Calculated properties

the aqueous cleavage of the B-O bond of B(OH)2-OSi(OH)3 (a cluster model of borosilicate glass) by HF2⁻, 3 further explicit waters, etchant at 1 mol/L, an alternative to the lowest path found, associative path by ωB97M-V/SMD//B3LYP-D4 (remark: this method missed its lab check) -> ΔG‡ at 25 °C (maximum rise in G from the reactants or any prior minimum) 37.8 kJ/mol
the gas-phase dissociative electron attachment e⁻ + MoHF5 → MoHF4⁻ + F by ωB97M-V//ωB97X-D3(BJ) (remark: not checked against measurements) -> minimum energy thermochemically required for the reaction at 0 K 0.06 eV